compound	theory	remark	Γ_hop per path in the second easiest direction at 25 °C [s⁻¹]	Γ_hop per path in the second easiest direction at 100 °C [s⁻¹]	Γ_hop per path in the second easiest direction at 250 °C [s⁻¹]	Γ_hop per path in the second easiest direction at 400 °C [s⁻¹]
one Mn adatom on the Cu(110) surface biaxially compressed by 3%	transition-state theory on PBEsol with r2SCAN+rVV10's prefactor	not checked against measurements	2.6e-08	0.00030	13	4600